Computed values

r²SCAN+rVV10 predicts that cubic ZrN(100)/hexagonal Al4SiC4(10-10) has a shortest distance across of 1.94 Å and an interface dipole of -1.55 eV.
r²SCAN+rVV10 gives cubic GaP(110) on top of cubic ZnSe(110) (remark: this method missed its lab check) a conduction offset (film less substrate) of 0.29 eV.
HSE06 + SOC predicts that InGaN (In fraction 0.125)/AlGaN (Al fraction 0.5625) on a (0001) GaN substrate (remark: this method failed a lab check: barrier for holes) has a hole barrier from the first layer into the second of 0.458 eV.
DFT-r2SCAN gives Tc3Nb/a-Al2O3 (remark: a learned potential made the glass) a work function of the parted electrode of 4.119 eV and a unrelaxed work of separation of 2.401 J/m².
r²SCAN+rVV10 predicts that hexagonal MoSe2(0001)/rhombohedral Ga2O3(0001) has a work of separation of 0.46 J/m², a shortest distance across of 2.88 Å and an interface dipole of -0.77 eV.
r²SCAN with HSE06 band edges gives a Na/GaSb(100) Schottky junction (remark: this method failed a lab check: a barrier's change between two contacts on one III–V crystal; this method failed a lab check: a barrier's change between two nitrides or other such compounds on Si or Ge) an electron barrier of 0.04 eV and a hole barrier of 0.49 eV.
r²SCAN with HSE06 band edges predicts that a TiCr2/GaP(100) Schottky junction (remark: this method failed its lab check) has an electron barrier of 1.09 eV and a hole barrier of 1.15 eV.
r²SCAN+rVV10 predicts that a stack of two MgAsSe3 monolayers (remark: this method failed a lab check: work of separation) has a work of separation of 0.247 J/m².
r²SCAN+rVV10 predicts that P-4m2 AlGaAs2(001) [zincblende (100)] on I-42d ZnGeAs2(100), fit 3 has a shortest distance across of 2.40 Å.
r²SCAN with HSE06 band edges predicts that a SrGe/Si(111) Schottky junction has an electron barrier of 0.69 eV and a hole barrier of 0.43 eV.
r²SCAN+rVV10 gives tetragonal ZnSnAs2(110)/tetragonal AlGaAs2(100) [zincblende (110)] a work of separation of 1.78 J/m², a shortest distance across of 2.43 Å and an interface dipole of 0.02 eV.
r²SCAN+rVV10 gives Pd(001) on Mg-ended KMgF3(001) (cubic perovskite structure) a spacing of 2.55 Å.
r²SCAN+rVV10 predicts that cubic Mo3Ge(111)/rhombohedral PtTe(0001) has a work of separation of 2.55 J/m², a shortest distance across of 2.72 Å and a contact potential of -0.68 eV.
r²SCAN+rVV10 with HSE06 band edges gives R-3m Sr2NI(10-11) on Pna21 ZnCl2(110) a valence offset (film less substrate) of 4.24 eV and a conduction offset (film less substrate) of 1.47 eV.
DFT-r2SCAN predicts that Co substituting for Ni at the NiSi(101)/Si(111) interface (0.97×10¹⁴ per cm²) (remark: an idealized interface; this method failed its lab check) has a segregation energy (from the interior of NiSi) of -0.18 eV and a shift of the electron barrier (doped less clean) of 0.02 eV.
r²SCAN with hybrid band edges gives an a-P0.9B0.1O2.4/Ge gate stack (remark: a learned potential made the glass; this method failed its lab check) an electron barrier of 4.708 eV and a hole barrier of 4.30 eV.